DFT results

compound	case	functional	remark	result
amorphous Al2O3 with 7.2 F per nm²	reaction Ru(PhEt)(Et-chd) → Ru(PhEt)* + Et-chd (Ru(PhEt)(Et-chd) = (1-ethyl-1,4-cyclohexadiene)(ethylbenzene)ruthenium), 1.11 nm² cell	ωB97M-V//r2SCAN+rVV10	not checked against measurements; one patch of a glass that a learned potential made; the slab has a lower form	energy change of reaction from isolated reactants to adsorbed products 0.21 eV; reaction energy to the fully separated products, referenced to the separated reactants 0.76 eV; product desorption energy 0.55 eV
bare Ru(0001)	reaction [C6H5O3P]H* + Ru(EtCp)2 → [C6H5O3P]Ru(EtCp)* + EtCpH (Ru(EtCp)2 = bis(ethylcyclopentadienyl)ruthenium) at a full inhibitor layer of phenylphosphonic acid (bound by PhPO3H2 → PC6H6O3* + ½ H2; 1.9 per nm²), 1.57 nm² cell	optB88-vdW//r2SCAN+rVV10	not checked against measurements	energy change of reaction from isolated reactants to adsorbed products -0.68 eV; reaction energy to the fully separated products, referenced to the separated reactants 1.19 eV
amorphous Si3N4 film surface with NH2 and NH site densities of 4.3 and 4.3 nm⁻², respectively	reaction N-H* + Ir(MeCp)(chd) → N-Ir(chd)* + MeCpH (Ir(MeCp)(chd) = (1,3-cyclohexadiene)(methylcyclopentadienyl)iridium), 1.16 nm² surface unit cell	r2SCAN+rVV10	not checked against measurements; includes a surface proton's move; its edge-sharing tetrahedra may be unusually reactive; one patch of a glass that a learned potential made; the slab has a lower form	energy change of reaction from isolated reactants to adsorbed products 0.21 eV; reaction energy to the fully separated products, referenced to the separated reactants 0.83 eV; product desorption energy 0.61 eV
Si0.5Ge0.5(100)-(2×1), with one H on each dimer atom	reaction Si-H* + Hf(NEtMe)4 → Si-NEtMe* + HfH(NEtMe)3 (Hf(NEtMe)4 = tetrakis(ethylmethylamido)hafnium), 1.22 nm² cell	ωB97M-V//r2SCAN+rVV10	not checked against measurements; one random arrangement of the alloy	energy change of reaction from isolated reactants to adsorbed products -0.77 eV; reaction energy to the fully separated products, referenced to the separated reactants 0.23 eV; product desorption energy 1.00 eV
W(110)-(2×1)-O (0.5 ML, threefold hollow sites)	reaction Ru(tmm)(CO)3 → Ru(tmm)(CO)2* + CO* (Ru(tmm)(CO)3 = tricarbonyl(trimethylenemethane)ruthenium), 1.13 nm² surface unit cell	rev-vdW-DF2//r2SCAN+rVV10	not checked against measurements	energy change of reaction from isolated reactants to adsorbed products -1.03 eV
amorphous MoO3 with 4.1 OH per nm² (a model of molybdenum's native oxide), carrying the product of Ru(cymene)(chd) → Ru(cymene)* + chd	reaction Ru(cymene)* + H2 → Ru(H2)* + cymene, 1.46 nm² surface unit cell	r2SCAN+rVV10	not checked against measurements; a structure isn't fully relaxed; its electronic state is in doubt; one patch of a glass that a learned potential made; the precursor's own reaction is doubtful	reaction energy to the fully separated products, referenced to the separated reactants 1.54 eV
amorphous HfO2 with 6.7 OH per 100 Å² of surface	reaction C6H6N* + H2O → aniline + OH* at a full inhibitor layer of aniline (bound by aniline + OH* → C6H6N* + H2O; 4.2 per nm²), 1.19 nm² surface unit cell	optB88-vdW//r2SCAN+rVV10	r2SCAN+rVV10 missed its lab check on layers' densities and losses; one patch of a glass that a learned potential made	energy change of reaction from isolated reactants to adsorbed products -0.66 eV; reaction energy to the fully separated products, referenced to the separated reactants -0.03 eV; product desorption energy 0.64 eV
wz-CoO(0001) with 5.7 bridging OH nm⁻², as a model of the native oxide on cobalt	reaction HfCl4 → HfCl3* + Cl* at a full inhibitor layer of butylphosphonic acid (bound by BuPO3H2 → PC4H10O3* + H*; 2.8 per nm²), 1.40 nm² surface unit cell	r2SCAN+rVV10	not checked against measurements; other bonds change too	energy change of reaction from isolated reactants to adsorbed products -1.74 eV
bare TiN(100)	reaction RuCpEt(CO)2 → Ru(C5H5)(CO)2* + Et* (RuCpEt(CO)2 = dicarbonyl(cyclopentadienyl)(ethyl)ruthenium) at a full inhibitor layer of bis(dimethylamino)dimethylsilane (bound by SiMe2(NMe2)2 → SiC4H12N* + C2H6N*; 1.1 per nm²), less one molecule per cell,, 1.78 nm² cell	rev-vdW-DF2//r2SCAN+rVV10	not checked against measurements	energy change of reaction from isolated reactants to adsorbed products -1.48 eV
clean Mo(110)	reaction MoO2Cl2 → MoOCl2* + O* at a full inhibitor layer of pinacolborane (bound by HBpin → BC6H12O2* + ½ H2; 2.6 per nm²), 1.54 nm² surface unit cell	r2SCAN+rVV10	not checked against measurements; other bonds change too	energy change of reaction from isolated reactants to adsorbed products -4.21 eV
H-passivated 4H-SiC(0001) with one H atom per top-layer Si	reaction Si-H* + MoCl5 → Si-MoCl4* + HCl, 0.98 nm² surface unit cell	rev-vdW-DF2//r2SCAN+rVV10	not checked against measurements; on the hexagonally stacked one of this polytype's two terraces	reaction energy to the fully separated products, referenced to the separated reactants 1.55 eV
clean Cu(111)	reaction HfCl4 → HfCl4* (between the inhibitors) at a full inhibitor layer of phenylphosphonic acid (bound by PhPO3H2 → PC6H6O3* + ½ H2; 4.7 per nm²), less one molecule per cell,, 1.48 nm² surface unit cell	rev-vdW-DF2//r2SCAN+rVV10	not checked against measurements; the inhibitors move aside, over an unknown barrier	energy change of reaction from isolated reactants to adsorbed products -1.71 eV